Computed values

LDA (VWN) run on BeCd3Te2Se2 (Cmm2) (remark: doubtful: it includes the strain energy of another functional's geometry) finished: ΔE_mix vs. P-43m BeCd3Se4 and P-43m BeCd3Te4 = 17.18 meV/atom
rVV10 run on Pb3SeTe2 (Immm), -1% biaxial strain in the (001) plane finished: calculated E_g (direct) = 0.393 eV
WC run on ordered Ta0.2Nb0.8N (P-6m2) finished: atomic volume = 11 Å³ per atom
vdW-DF-cx run on HfTiSn2S4Se4 (P1) (remark: doubtful: it includes the strain energy of another functional's geometry) finished: enthalpy of formation = -0.9 eV atom⁻¹